Computed values

We ran DFT (PBEsol) on the (112̄0) face of AlGa₂In₂P₅ (R3m, no. 160) (4.0 Å thin film) and found that its ⟨dNN⟩ is 2.333 Å, its distance between the top and bottom atomic planes of the slab is 2.686 Å and its minimum distance between any two atoms is 2.283 Å.
We ran DFT-LDA on the (112̄0) face of CuIr (P6̄m2, no. 187) (8.0 Å thin film) and found that its density of states within about 0.2 eV of the Fermi energy is 1.104 states/eV per atom.